gaseous BCl2(NEtMe), name: dichloro(ethylmethylamino)borane / G0W0@ωB97X-D3(BJ)//ωB97X-D3(BJ) / binding energy of occupied level 7 counted down from the HOMO, degenerate levels counted once 13.3 eV / binding energy of occupied level 8 counted down from the HOMO, degenerate levels counted once 13.8 eV / binding energy of occupied level 9 counted down from the HOMO, degenerate levels counted once 14.5 eV / binding energy of occupied level 10 counted down from the HOMO, degenerate levels counted once 14.9 eV / binding energy of occupied level 11 counted down from the HOMO, degenerate levels counted once 15.7 eV / binding energy of occupied level 12 counted down from the HOMO, degenerate levels counted once 16.1 eV